Within r2SCAN meta-GGA, Pt₂Nb₃Ta₃ (Pmm2, No. 25) is found to have a bulk modulus of 228 GPa.

Within MS-PBEl, AlCoMg₂ (P6₃/mmc, No. 194) is found to have a density of states within about 0.2 eV of the Fermi level of 0.763 states/eV per atom.